{"formula": "As2Pt2Sr", "sg": "P21/c", "case": "(30-2) facet", "xc": "r²SCAN", "surface energy [J/m2]": 0.66}
{"formula": "La2MgSi2", "sg": "P4/mbm", "xc": "r²SCAN", "adsorption energy of H by r2SCAN [eV]": -0.99}